When the reaction Ru(EtCp)2 → C14H17Ru* + H* (by C-H scission; Ru(EtCp)2 = bis(ethylcyclopentadienyl)ruthenium) at a full inhibitor layer of (dimethylamino)trimethylsilane (bound by SiMe3(NMe2) → SiC5H14N* + ½ H2; 2.0 per nm²), less one molecule per cell, on bare Cu(100) (1.01 nm² cell) is calculated with rev-vdW-DF2//r²SCAN+rVV10 (remark: not checked against measurements), the saddle-point energy relative to the isolated reactants is 0.38 eV, the ΔE‡ shift of the TS level by the inhibitor (inhibited − uninhibited, best site on each) is 0.09 eV and the reaction energy to the adsorbed products, relative to the separated reactants is -0.27 eV.
When the reaction Ru(EtCp)2 → C14H17Ru* + H* (by C-H scission; Ru(EtCp)2 = bis(ethylcyclopentadienyl)ruthenium) at a full inhibitor layer of octylphosphonic acid (bound by OctPO3H2 → PC8H18O3* + ½ H2; 5.7 per nm²), less one molecule per cell, on pristine Ru(0001) (in-plane cell area 1.57 nm²) is calculated with rev-vdW-DF2//r²SCAN+rVV10 (remark: not checked against measurements; from a constrained structure, not a true saddle; the reference layer relaxed to a lower form), the saddle-point energy relative to the isolated reactants is 3.32 eV, the activation barrier relative to the adsorbed state is 3.93 eV and the ΔE‡ shift of the TS level by the inhibitor (inhibited − uninhibited, best site on each) is 5.16 eV.
When the reaction O-H* + ZnEt2 → O-ZnEt* + C2H6 (ZnEt2 = diethylzinc) at a full inhibitor layer of aniline (bound by aniline + OH* → C6H6N* + H2O; 4.2 per nm²), less one molecule per cell, on amorphous HfO2 with 6.7 OH/nm² (in-plane cell area 1.19 nm²) is calculated with rev-vdW-DF2//r²SCAN+rVV10 (remark: not checked against measurements; one patch of a glass that a learned potential made), the saddle-point energy relative to the isolated reactants is 0.13 eV, the activation barrier relative to the adsorbed state is 0.69 eV, the ΔE‡ shift of the TS level by the inhibitor (inhibited − uninhibited, best site on each) is 0.31 eV, the reaction energy to the adsorbed products, relative to the separated reactants is -1.41 eV and the reaction energy from the separated reactants to the separated products is -1.45 eV.
We ran r²SCAN+rVV10 on the reaction AlHMe2 → C2H6Al* + H* (by C-H scission, on the surface's metal atoms; AlHMe2 = hydridodimethylaluminium) at a full inhibitor layer of aniline (bound by aniline → C6H6N* + ½ H2; 4.5 per nm²) on bare TiN(100) surface (in-plane cell area 1.78 nm²) (remark: not checked against measurements; an unconfirmed saddle) and found that its saddle-point energy relative to the isolated reactants is 1.76 eV, its activation barrier relative to the adsorbed state is 2.35 eV and its ΔE‡ shift of the TS level by the inhibitor (inhibited − uninhibited, best site on each) is 2.49 eV.
When the reaction MoO2Cl2 → MoO2Cl* + Cl* at a full inhibitor layer of aniline (bound by aniline → C6H6N* + ½ H2; 3.9 per nm²) on Mo(110) with a (2×1) array of threefold-coordinated O adatoms at a coverage of 0.5 ML (in-plane cell area 1.82 nm²) is calculated with optB88-vdW//r²SCAN+rVV10 (remark: not checked against measurements; the inhibitors move aside, over an unknown barrier; the top may be a constrained point on the way into the layer), the saddle-point energy relative to the isolated reactants is 0.14 eV and the ΔE‡ shift of the TS level by the inhibitor (inhibited − uninhibited, best site on each) is 1.88 eV.
We ran optB88-vdW//r²SCAN+rVV10 on the reaction Mo(CO)6 → Mo(CO)5* + CO* at a full inhibitor layer of 1-octanethiol (bound by OctSH → C8H17S* + ½ H2; 6.1 per nm²) on pristine W(110) (in-plane cell area 1.48 nm²) (remark: not checked against measurements; the inhibitors move aside, over an unknown barrier; the top may be a constrained point on the way into the layer) and found that its saddle-point energy relative to the isolated reactants is 5.48 eV and its ΔE‡ shift of the TS level by the inhibitor (inhibited − uninhibited, best site on each) is 9.98 eV.
We ran optB88-vdW//r²SCAN+rVV10 on the reaction O-H* + Ru(EtCp)2 → O-Ru(EtCp)* + EtCpH (Ru(EtCp)2 = bis(ethylcyclopentadienyl)ruthenium) at a full inhibitor layer of benzoic acid (bound by PhCOOH + OH* → C7H5O2* + H2O; 3.4 per nm²) on amorphous SiO2 with 4.1 OH/nm² (in-plane cell area 1.45 nm²) (remark: not checked against measurements; from a constrained structure, not a true saddle; one patch of a glass that a learned potential made; the slab has a lower form) and found that its saddle-point energy relative to the isolated reactants is 5.73 eV and its activation barrier relative to the adsorbed state is 6.82 eV.
When the reaction O-[C3H9Si]* + WOCl4 → O-WOCl3* + [C3H9Si]Cl at a full inhibitor layer of (dimethylamino)trimethylsilane (bound by SiMe3(NMe2) + H* → SiC3H9* + C2H7N; 2.7 per nm²), less one molecule per cell, on amorphous Al2O3 with 7.2 OH/nm² (in-plane cell area 1.11 nm²) is calculated with HSE06-D3(BJ)//r²SCAN+rVV10 (remark: not checked against measurements; one patch of a glass that a learned potential made; the slab has a lower form), the saddle-point energy relative to the isolated reactants is -0.11 eV, the activation barrier relative to the adsorbed state is 1.42 eV, the reaction energy to the adsorbed products, relative to the separated reactants is -1.64 eV and the reaction energy from the separated reactants to the separated products is -0.95 eV.
We ran optB88-vdW//r²SCAN+rVV10 on the reaction [C2H5O]* + MoCl5 → Cl* + [C2H5O]MoCl4 at a full inhibitor layer of ethanol (bound by EtOH + OH* → C2H5O* + H2O; 3.4 per nm²), less one molecule per cell, on amorphous WO3 slab with a surface OH density of 4.1 per nm², modeling the native oxide on tungsten (in-plane cell area 1.46 nm²) (remark: not checked against measurements; a higher saddle may lie on the way; a lower path may exist; an unconfirmed saddle; one patch of a glass that a learned potential made) and found that its saddle-point energy relative to the isolated reactants is 0.62 eV and its activation barrier relative to the adsorbed state is 1.74 eV.
When the reaction Ru(chd)(CO)3 → Ru(CO)3* + chd* (Ru(chd)(CO)3 = tricarbonyl(1,3-cyclohexadiene)ruthenium) on disordered RuO2 layer on Ru(0001), with 3.8 OH per nm² (a model of ruthenium's native oxide) (1.57 nm² cell) is calculated with r²SCAN+rVV10 (remark: this method missed its lab check on barriers; one patch of a glass that a learned potential made; the saddle may be that of another motion), the saddle-point energy relative to the isolated reactants is 0.44 eV.